DFT results

Sn2Pb3MgSe6 in P3m1 by HSE06 → calculated band gap 0.33 eV
C4N5O3 in P-1, at 4.5 GPa by HSE06+D3(BJ) → calculated band gap 0.00 eV
ZnRu in Pm-3m by MS-PBEl → calculated band gap 0.00 eV
Sn3Nb2S10 in C2/m, +4.5% shear strain between [010] and [100] by PBE0 (remark: doubtful: the cells may differ in a second way, such as a distortion that only some of them made, so their differences needn't come from the stated change) → calculated band gap 1.40 eV